{"compound": "LaPt4In", "space_group": "F-43m", "method": "r²SCAN, with independent particles", "film extinction coefficient at 193 nm": 2.15, "193 nm refractive index (RI) of the film": 1.67, "thickness for OD 3 at 193 nm [nm]": 50}
{"compound": "InAsSe", "space_group": "Pnma", "method": "AMSET without the carriers' screening of phonons (r²SCAN's bands fitted to HSE06's, with spin-orbit coupling)", "AMSET thermopower at n = 10¹⁹ cm⁻³ and T = 600 K [μV K⁻¹]": -269, "Fröhlich scattering rate for electrons in the pristine material at 600 K [per ps]": 55.9}